a-InGaZnO4 (low density, 4.75 g/cc), Ga atom (with a share of the trapped electrons; neighbours O at 1.87, 1.89 and 1.94 Å; nearest metal In at 2.95 Å; 1.7 Å from the defect) at an O vacancy (charge 0; the missing O was bonded to 1 In, 1 Ga and 1 Zn; nearest metals In at 1.7 Å, Ga at 1.7 Å, Zn at 2.4 Å, Ga at 3.0 Å and Zn at 3.7 Å)
functional: r2SCAN meta-GGA
remark: not checked against measurements; a learned potential made the glass; with the core hole its sign may differ
Ga 1s XPS binding energy shift (initial-state approximation) referenced to the mean of all Ga sites in the defect-free film: 0.44 eV
change in the atom's initial-state Ga 1s binding energy on introducing the defect: 0.34 eV